Computed values

At the a collision-limit estimate on ωB97M-V//PBE0-D3(BJ) level, the gas-phase reaction CoCl(CO)4 → Co(CO)4 + Cl (remark: not checked against measurements; a ground state's spin is unsure) shows a log10 of the upper limit to the high-pressure-limit rate constant (s⁻¹) at 200 °C of -10.0, a log10 of the upper limit to the high-pressure-limit rate constant (s⁻¹) at 300 °C of -5.3 and a log10 of the upper limit to the high-pressure-limit rate constant (s⁻¹) at 400 °C of -1.9. At the r²SCAN + Landauer transport level, interstitial B at the (011) twin boundary in C54 TiSi2 (0.88 solute atoms per nm², with a the shortest axis and c the longest) (remark: this method missed its lab check on pure metals' clean boundaries; may not be converged) shows a change in specific resistance relative to the clean grain boundary of 0.167 fΩ m², a resistance–area product (RA) of 0.993 fΩ m², an average probability of electron reflection of 37.8 % and a conductance per area from the Landauer formula of 0.3805 ×10¹⁵ S/m².